DFT results

According to r2SCAN+rVV10//rev-vdW-DF2, splitting of chemisorbed AlFI into adsorbed AlI and a fluorine adatom on Al-terminated Al₃Ta(110) (remark: this method puts whole depositions too far uphill; the surface itself rearranges) has an energy change of the surface reaction, each species adsorbed on its own of 0.73 eV.
At the LAK on r2SCAN geometries level, a Zn atom (bonded to 4 O at 1.91 to 2.03 Å) in amorphous InGaZnO4 (cooled at 3 K/ps) (defect-free, quenched sample 4) (remark: such values missed their lab check; a learned potential made the glass) shows a ⁶⁷Zn quadrupole coupling constant (C_Q) of -23.2 MHz.
At the rev-vdW-DF2 level, the surface reaction Al(CH₃CH(CH₂)CH₃)3I(ads) → Al(CH₃CH(CH₂)CH₃)3(ads) + I(ads) on Al₃Ti(110) with Al termination (remark: this method puts whole depositions too far uphill) shows an energy change of the surface reaction, each species adsorbed on its own of -0.12 eV.
At the r2SCAN+rVV10 level, hydroxylated m-HfO₂ (001) surface, bridging OH density 7.6 nm⁻², following replacement of 7.6 OH nm⁻² by Br (1.05 nm² cell) shows a surface-modification-induced change in vacuum level relative to the electrostatic potential at the slab center of 1.25 eV.
According to PBE0-D3(BJ)//ωB97X-D3(BJ), the gas-phase dissociation C6H5I → Ph + I (parent molecule: iodobenzene) (remark: not checked against measurements) has a bond dissociation energy at 0 K of 2.85 eV.
At the DFT-r2SCAN level, N on O's site in amorphous In-Ga-Zn oxide (In:Ga:Zn = 1:1:4) (at an O site originally bonded to Zn at 1.99 Å, Zn at 2.03 Å, Zn at 2.04 Å, Zn at 2.09 Å) (remark: a learned potential made the glass; not checked against measurements, and a related check on crystals missed; one site in one model) shows a reaction energy for filling the oxygen vacancy with ½N₂ (charge state 0 → -1, Fermi level at the CBM, negative if favorable) of -0.18 eV and a reaction energy for filling the oxygen vacancy with ½N₂ (charge state +2 → -1, Fermi level at the CBM, negative if favorable) of -0.02 eV.
At the ωB97M-V//r2SCAN+rVV10 level, O₂/a-SiO₂ (2.1 OSiMe3 nm⁻², 2.1 OH nm⁻²) (coverage 0.69 per nm², intact) (remark: not checked against measurements; one small patch, and a learned potential made the glass; the surface is metastable, as it has a lower form; at best metastable, as a reacted form is lower in r2SCAN+rVV10) shows a ΔE_ads (negative means binding) of -0.18 eV.
At the rev-vdW-DF2 level, Ti in place of one Si atom 0.6 Å below the Ni-terminated δ-Ni2Si(100) surface (axes b < a < c) (remark: this method missed its lab check on pure metals; the clean slab may be magnetic) shows a substitution energy of Ti for Si relative to bulk Ti and bulk Si of 0.85 eV.
At the PBE0-D3(BJ) level, the gas-phase reaction NbF4(NEtMe) → NbF4 + NEtMe (remark: not checked against measurements) shows a bond dissociation enthalpy at 298 K of 289.4 kJ mol⁻¹ and a ΔS(298 K, 1 bar) for the reaction of 186 J/(mol K).
According to DFT-r2SCAN, InP (indium(III) phosphide) (F4̄3m) (in biaxial tension in (110), equal strains in the plane, free along its normal) has an initial slope of the equibiaxial stress–strain curve of 134 GPa.
At the r2SCAN+rVV10 level, the reaction HfCp(NMe2)3 → Hf(C5H5)(NMe2)2* + NMe2* (HfCp(NMe2)3 = (cyclopentadienyl)tris(dimethylamido)hafnium) at a full inhibitor layer of HCOOH (bound by HCOOH → CHO2* + ½ H2; 7.6 per nm²) on Ru (0001), bare (1.57 nm² cell) (remark: not checked against measurements; a structure isn't fully relaxed; from a constrained structure, not a true saddle; the inhibitors move aside, over an unknown barrier) shows a transition-state energy relative to the separated reactants of 4.09 eV, an activation energy Ea referenced to the adsorbed state of 5.21 eV and a ΔETS, inhibited minus uninhibited surface, each at its best site of 6.58 eV.
According to DFT-r2SCAN, the C(Si)–Bi(Si) center in diamond cubic silicon (Fd3̄m) (charge +1, C3v symmetry, atom: the defect's C, with 3 Si and 1 Bi as neighbours) has a largest principal self-force constant with all other atoms frozen of 14.9 eV/Å², an on-site force constant along the intermediate principal axis (all other atoms fixed) of 14.9 eV/Å² and an on-site IFC (softest axis, other atoms fixed) of 9.70 eV/Å².